Calculations on MgCd2S2Se (Imm2) with PET-OMAD-S (machine-learned potential) yield a formation energy of -0.84 eV per atom.